First-principles data

- HF-modified α-quartz SiO2(0001) (initially bare, siloxane-bridged, 3.5 HF/nm²), recoil ejection of SiF(OH) from the surface, SiF(OH) given 19.79 eV along the outward surface normal as one unit, bound by 2 Si-O bonds, Si 2.08 Å beneath the top atom, 1.44 nm² cell, T = 0 K, one MD run, leaving fragment counted as the kicked atoms and any ligands that stayed on them, without those that detached: r²SCAN molecular dynamics kinetic energy of the departing fragment along the normal (at 7.01 fs) 17.01 eV, kinetic energy of the departing fragment along the normal (at 14.2 fs) 12.58 eV, kinetic energy of the departing fragment along the normal (at 23.18 fs) 8.00 eV, kinetic energy of the departing fragment along the normal (at 35.92 fs) 3.55 eV, kinetic energy of the departing fragment along the normal (at 66.17 fs) 0.36 eV, kinetic energy of the departing fragment along the normal (at 119.6 fs) 0.12 eV